| Formula | Space group | Case | Functional | Result | measured |
|---|---|---|---|---|---|
| HfSnS₄ | P3m1 | - | r²SCAN+D3(BJ) | lattice constant a 3.645 Å; cell parameter along the c axis 23.81 Å | - |
| TaMoCo₄Pt₂ | Amm2 | iridium incorporated on the cobalt sublattice (site 2 of 2), 1/16 substitution | PBEsol | lattice constant a 4.218 Å; unit cell dimension b 5.386 Å; cell parameter along the c axis 9.011 Å; average distance from the dopant site to its 12 nearest neighbors 2.646 Å; ΔV_atom/V_atom 1.219 % | - |
| chalcopyrite CuAlTe₂ | - | - | r2SCAN | lattice constant a 6.046 Å; cell parameter along the c axis 11.99 Å | a = 5.976, c = 11.8 Å (chalcopyrite, 298 K) |
| LaVO₄ | I4₁/a | chlorine incorporated on the oxygen sublattice, 12.5% Cl-doped | HSE06 | lattice constant a 5.394 Å; cell parameter along the c axis 12.43 Å; d_avg (doped site to nearest atom) 2.503 Å; ΔV_atom/V_atom 12.04 % | - |
| BaZn₂Si₂O₇ | Cmcm | mercury incorporated on the zinc sublattice, 25% Hg-doped | HSE06 | lattice constant a 13.18 Å; unit cell dimension b 7.967 Å; cell parameter along the c axis 6.712 Å; average distance from the dopant site to its 4 nearest neighbors 2.201 Å; ΔV_atom/V_atom 3.796 % | - |
| Co₂AlSi₂ | P3̄m1 | - | r2SCAN | lattice constant a 3.894 Å; cell parameter along the c axis 4.583 Å | - |
| Rh₃Sn | P6₃/mmc | - | r2SCAN | lattice constant a 5.593 Å; cell parameter along the c axis 4.464 Å | - |
| Sc₃Co₈Sn | P3m1 | zinc incorporated on the cobalt sublattice (site 1 of 4), 1/24 substitution | r2SCAN | lattice constant a 4.860 Å; cell parameter along the c axis 8.140 Å; average distance from the dopant site to its 6 nearest neighbors 2.499 Å; ΔV_atom/V_atom 0.808 % | - |